{"formula": "rearranged form of bare β-Si3N4(0001)", "case": "one impact of a neutral 25 eV Br atom, incident along the normal, on a line that passes 1.78 Å from N 0.8 Å below the top and 0.46 Å from Si 1.9 Å below the top, slab at 0 K, depths below the host's highest atom, negative above it", "xc": "r2SCAN molecular dynamics", "remark": "one trajectory, not a mean", "projectile depth d(t = 54.4 fs) [angstrom]": 0.82, "projectile depth d(t = 95.7 fs) [angstrom]": 0.65, "projectile depth d(t = 193.9 fs) [angstrom]": -1.73, "projectile depth d(t = 309.4 fs) [angstrom]": -3.02, "projectile depth d(t = 443.6 fs) [angstrom]": -2.84, "projectile depth d(t = 575.5 fs) [angstrom]": -0.66}
{"formula": "Ge(100)-(2×1), with one Cl on each dimer atom", "case": "one impact of a neutral 50 eV Ar atom, incident along the normal, aimed at a point 0.1 Å from the middle of the widest gap between the top atoms, on a line that passes 0.09 Å from Ge 2.6 Å below the top and 1.91 Å from Ge 4.0 Å below the top, slab at 0 K, depths below the host's highest atom, negative above it", "xc": "r2SCAN molecular dynamics", "remark": "the slab is thin for this impact; one trajectory, not a mean", "projectile depth d(t = 0.8 fs) [angstrom]": -4.50, "projectile depth d(t = 5 fs) [angstrom]": -3.85, "projectile depth d(t = 9.2 fs) [angstrom]": -3.20, "projectile depth d(t = 13.4 fs) [angstrom]": -2.55, "projectile depth d(t = 17.6 fs) [angstrom]": -1.90, "projectile depth d(t = 21.9 fs) [angstrom]": -1.25}
{"formula": "amorphous HfO2 with an OH surface density of 6.7 per nm²", "case": "one impact of a neutral 25 eV Ar atom, incident along the normal, on a line that passes 1.81 Å from H 0.8 Å below the top and 1.95 Å from O 1.2 Å below the top, slab at 0 K, depths below the host's highest atom, negative above it", "xc": "r2SCAN molecular dynamics", "remark": "one trajectory, not a mean; a learned potential made the glass", "projectile depth d(t = 1.2 fs) [angstrom]": -1.54, "projectile depth d(t = 7.1 fs) [angstrom]": -0.89, "projectile depth d(t = 13 fs) [angstrom]": -0.25, "projectile depth d(t = 19 fs) [angstrom]": 0.40, "projectile depth d(t = 25.1 fs) [angstrom]": 1.03, "projectile depth d(t = 31.2 fs) [angstrom]": 1.67}
{"formula": "Si(100)-(2×1), with one Cl on each dimer atom, after 6.8 exchanges per nm² of Cl for F", "case": "one impact of a neutral 25 eV Ar atom, incident along the normal, on a line that passes 1.31 Å from Si 2.5 Å below the top and 0.63 Å from Si 3.8 Å below the top, slab at 0 K, depths below the host's highest atom, negative above it", "xc": "r2SCAN molecular dynamics", "remark": "one trajectory, not a mean", "projectile depth d(t = 541.1 fs) [angstrom]": 3.21}
{"formula": "clean (110)-oriented molybdenum surface", "case": "one impact of a neutral 25 eV Ar atom, incident along the normal, aimed at a point 0.1 Å from the highest Mo atom, on a line that passes 0.10 Å from Mo at the top and 1.47 Å from Mo 2.1 Å below the top, slab at 0 K, depths below the host's highest atom, negative above it", "xc": "r2SCAN molecular dynamics", "remark": "one trajectory, not a mean", "projectile depth d(t = 1.2 fs) [angstrom]": -4.17, "projectile depth d(t = 7.1 fs) [angstrom]": -3.52, "projectile depth d(t = 13 fs) [angstrom]": -2.87, "projectile depth d(t = 19 fs) [angstrom]": -2.22, "projectile depth d(t = 25.5 fs) [angstrom]": -1.59, "projectile depth d(t = 28.5 fs) [angstrom]": -1.42}
{"formula": "initially bare W(110), after adding 14.2 O per nm²", "case": "one impact of a neutral 15 eV Ar atom, incident along the normal, aimed at a point 0.1 Å from the highest atom, which is O, on a line that passes 0.11 Å from O 1.2 Å above the top and 1.60 Å from W at the top, slab at 0 K, depths below the host's highest atom, negative above it", "xc": "r2SCAN molecular dynamics", "remark": "one trajectory, not a mean", "projectile depth d(t = 91.1 fs) [angstrom]": -2.79, "projectile depth d(t = 105.8 fs) [angstrom]": -3.42, "projectile depth d(t = 120.4 fs) [angstrom]": -4.05}